crystal & space group & case & method & remark & result \\
\hline
rhombohedral CrMgCl6 & R-3 & - & PBEsol & - & average DOS within approximately ±0.2 eV of the Fermi level 0.522 states/eV per atom; spin polarization near E_F 99.90 %; largest on-site spin moment 2.194 μ_B \\
tetragonal Al3Ni2Mn & P4/mmm & - & PBEsol & not the ground state & average DOS within approximately ±0.2 eV of the Fermi level 0.448 states/eV per atom; spin polarization near E_F -17.75 %; Hill-averaged shear modulus G_H 83.28 GPa; aggregate Young's modulus Y (VRH) 213.2 GPa; C11 259.5 GPa; C12 99.55 GPa \\
rhombohedral W3Ta5 & R32 & uniaxially strained by +1% along [0001] & r2SCAN+rVV10 & - & average DOS within approximately ±0.2 eV of the Fermi level 1.012 states/eV per atom \\
orthorhombic CdZn2CuLa3Si2 & Amm2 & - & PBEsol & - & average DOS within approximately ±0.2 eV of the Fermi level 0.477 states/eV per atom \\